Computed values

SnPbSi2Ge4 (I-4)
functional: PBE
remark: doubtful: it includes the strain energy of another functional's geometry
energy of mixing from SnSi3Ge4 and SnPb3Ge4 in the I-42m structure: 10.28 meV/atom